{"formula": "one extra Mg atom in 7% F fluorosilicate glass (SiOF)", "case": "most stable site in each amorphous cell, cell-averaged", "xc": "PBEsol on r2SCAN geometries", "remark": "not checked against measurements; the glass is a bond-switching model", "ε(0/2+) − E_v [eV]": 3.29}
{"formula": "In-Ga-Zn oxide (amorphous, 4:1:1 metal atomic ratio)", "case": "Zn atom (bonded to 4 O at 1.92 to 2.09 Å), quenched structure 3, no defects", "xc": "LAK on r2SCAN geometries", "remark": "such values missed their lab check; a learned potential made the glass", "zinc-67 quadrupolar coupling C_Q [MHz]": 23.9}
{"formula": "interstitial O in amorphous In-Ga-Zn-O with an In:Ga:Zn atomic ratio of 3:1:1", "case": "site where it relaxes to a peroxide ion in the 0 charge state, with one O coordinated to In at 2.19 and 2.25 Å and the other to Zn at 2.05 Å and In at 2.23 Å", "xc": "HISS", "remark": "a learned potential made the glass; not checked against measurements, and a related check on crystals missed; a single hole may be bound too weakly; one site in one model; includes a lasting rearrangement of the glass", "effective correlation energy U [eV]": -0.88}
{"formula": "low-density amorphous InGaZnO4 (5.24 g/cm³)", "case": "O atom (bonded to 3 In; 3.95 Å from the defect) at an O vacancy holding one H (charge -1; as H on metal; the missing O was bonded to 2 In and 1 Ga; nearest metals In at 1.6 Å, In at 2.0 Å, In at 2.9 Å, In at 3.5 Å and Ga at 3.5 Å)", "xc": "HSE06 on r2SCAN geometries", "remark": "such values missed their lab check; a learned potential made the glass; metals trap two of the electrons, and in HSE06 such forms are almost never as stable as charge +1", "¹⁷O QCC (C_Q) [MHz]": 3.79}
{"formula": "Hacac adsorbed on Si-terminated CoSi2(111)", "case": "Hacac: acetylacetone (enol)", "xc": "rev-vdW-DF2", "remark": "this method missed its lab check", "energy of adsorption (negative = exothermic) [eV]": -0.88, "energy of formation from CH4(g), H2O(g) and H2(g) [eV]": 4.42}
{"formula": "cation-codoped polar orthorhombic HfO2 containing Y (6.25% of cation sites) and Ta (6.25% of cation sites)", "case": "fully relaxed at zero stress, one Hf28Y2Ta2O64 special quasirandom structure, uniform switching path that exchanges the polar and spacer layers", "xc": "HSE06 on r2SCAN+rVV10 geometries", "remark": "another path to the same state is lower", "calculated bandgap energy (at the transition state) [eV]": 5.83}
{"formula": "the gas-phase dissociative ionization e⁻ + WO2F → WO2 + F⁺ + 2 e⁻", "xc": "CCSD(T)//ωB97X-D3(BJ)", "remark": "not checked against measurements; some of this molecule's thresholds have a large triples correction", "reaction threshold energy from thermochemistry at 0 K [eV]": 23.47}
{"formula": "gaseous WF4Cl2", "case": "name: dichlorotetrafluorotungsten", "xc": "ωB97M-V//ωB97X-D3(BJ)", "remark": "not checked against measurements; far from the other functionals", "anion vertical detachment energy [eV]": 4.26}
{"formula": "BF3 adsorbed on hydroxylated α-Al2O3(0001), with 15.3 bridging OH per nm²", "case": "coverage 0.73 per nm², intact", "xc": "RPBE-D3//r2SCAN+rVV10", "remark": "not checked against measurements", "adsorption energy, defined as E(adsorbate/surface) − E(surface) − E(free adsorbate) [eV]": -1.27}
{"formula": "isolated neutral Zr–Re atom pair", "case": "lowest electronic state found, relative to the separated-atom limit", "xc": "scalar-relativistic Hartree-Fock", "remark": "not checked against measurements", "interaction energy at a separation of 0.8 Å [eV]": 619.7, "interaction energy at a separation of 0.9 Å [eV]": 372.4, "interaction energy at a separation of 1 Å [eV]": 225.5}
{"formula": "Gd-substituted wurtzite AlN (8.33% cation-site substitution)", "case": "(0001) growth plane, 0% biaxial strain, one quasi-random Al44Gd4N48 simulation cell, free of domain walls", "xc": "PBEsol", "remark": "not checked against measurements", "stiffness matrix element C11 [GPa]": 331, "stiffness matrix element C12 [GPa]": 135, "stiffness matrix element C13 [GPa]": 114, "stiffness matrix element C33 [GPa]": 307, "stiffness matrix element C44 [GPa]": 98}
{"formula": "N on O's site in amorphous In-Ga-Zn oxide (In:Ga:Zn = 1:1:4)", "case": "at an O site originally bonded to Ga at 1.83 Å, Zn at 1.98 Å, In at 2.05 Å, Fermi level at the conduction band minimum, against ½N2 and ½O2", "xc": "HISS", "remark": "a learned potential made the glass; not checked against measurements, and a related check on crystals missed; a single hole may be bound too weakly; one site in one model", "ΔE_f (charge 0) [eV]": 4.87}
{"formula": "bixbyite indium sesquioxide", "sg": "Ia-3", "case": "N-Si pair (NO–SiIn), charge +3, C1 symmetry, local vibrational mode: the 6th highest of 6, mostly of atoms other than the defect's N and Si, in a phonon gap", "xc": "r2SCAN", "remark": "its lab check passed, but had no case like this; may lie within the host's longitudinal optical band", "²⁸Si→³⁰Si isotope shift of the harmonic frequency for the defect's Si atom [cm⁻¹]": -0.8}
{"formula": "aqueous-phase scission of the silicon–germanium bond in SiH(GeH3)(OH)-GeH3 (a molecular model for SiGe) by the OH⁻ ion", "case": "3 additional explicit water molecules, 1 M etchant, associative mechanism", "xc": "ωB97M-V/SMD//B3LYP-D4", "remark": "this method missed its lab check", "Gibbs free energy change from the separated reactants to the product complex at 25 °C [kJ/mol]": -92.4}
{"formula": "homogeneous gas reaction in which RhCl(CO)2 and SiH2Cl2 swap ligands to yield RhH(CO)2 and SiHCl3", "xc": "transition-state theory with Eckart tunneling on PBE0-D3(BJ)//ωB97X-D3(BJ)", "remark": "not checked against measurements; overstated, as the saddle lies below the reactants", "common logarithm of the high-pressure limiting rate coefficient in cm³ molecule⁻¹ s⁻¹ at 100 °C": -9.6, "common logarithm of the high-pressure limiting rate coefficient in cm³ molecule⁻¹ s⁻¹ at 200 °C": -10.0, "common logarithm of the high-pressure limiting rate coefficient in cm³ molecule⁻¹ s⁻¹ at 300 °C": -10.7, "common logarithm of the high-pressure limiting rate coefficient in cm³ molecule⁻¹ s⁻¹ at 400 °C": -11.3}
{"formula": "gas-phase dissociation Zr(OMe)4(OH2) → Zr(OMe)3(OH2) + OCH3", "xc": "B2GP-PLYP-D3(BJ)//ωB97X-D3(BJ)", "remark": "not checked against measurements", "BDE(0 K) [eV]": 4.94}